Compound & System & Theory & Shortest Ru–Ru bond length [Å] & Longest Ru–Ru bond length [Å] & Ruthenium–oxygen bond distance to the adsorbate [Å] \\
\hline
Ru(0001)-(2×2) with 0.25 ML of O in hcp sites & surface Ru atom (bonded to 9 Ru, and to O of the adsorbate; 1.2 Å below the adsorbate-free surface's top heavy atom) beside intact adsorbed SO2, at a coverage of 0.99/nm² & r2SCAN+rVV10 & 2.57 & 2.73 & 2.14 \\